compound; space group; functional; remark; formation energy per atom [eV atom⁻¹]
Hg₂In₂MgSr; No. 164; DFT-PBEsol; -; -0.35
BaO₄W₂; No. 141; BLYP; doubtful: it includes the strain energy of another functional's geometry; -1.64
K₂Se₅ (potassium pentaselenide); No. 12; r2SCAN+D3(BJ); -; -0.71
GeSi₅Sn₂; No. 46; PET-MAD-S 1.6 (machine-learned potential); -; 0.13
Co₂GePtSi₂; No. 123; RPA@PBEsol; doubtful: it includes the strain energy of another functional's geometry; -0.08
C₆CuF₅; No. 63; rev-vdW-DF2; -; -0.63
CdK₂Sn; No. 63; DFT (LDA); -; -0.25
Au₄BaBi₄; No. 87; PBEsol+D3(BJ); doubtful: it includes the strain energy of another functional's geometry; -0.22